DFT results

| Formula | Case | Functional | Remark | Rise of the HF (at 154.3 fs) [Å] |
|---|---|---|---|---|
| α-cristobalite SiO2(101) with 4.9 F per nm², then modified (added HF: 4.9 per nm²) | recoil ejection of HF from the surface, kick along the outward normal to the group HF as a whole, which has no covalent bonds to the surface and whose F lies 1.21 Å below the highest atom, 1.63 nm² cell at 0 K, one trajectory after a recoil of 1.106 eV | r²SCAN molecular dynamics | may be off, as the trajectory didn't conserve energy well | 3.50 |